DFT results

SevenNet-0 (machine-learned potential) predicts that tetragonal LiCa2RuO6 [I4/m] has a volume of 11.4 Å³ per atom.
HSE06 gives tetragonal WNi8 [I4/mmm] (+2.4% strain along the [100] axis, no transverse cell relaxation) a density of states within about 0.2 eV of the Fermi level of 0.587 states/eV per atom, an energy relative to the unstrained cell of 7.024 meV/atom and a uniaxial stress, positive in tension of 8.126 GPa.